Simulation summary

RbGdHf$_2$O$_6$ (Cmc2$_1$); DFT (r2SCAN); highest magnetic moment on any atom: 6.90 μ_B; spontaneous magnetization: 0.00 T; energy advantage of parallel spin alignment over the best alternative arrangement: -1 meV per magnetic atom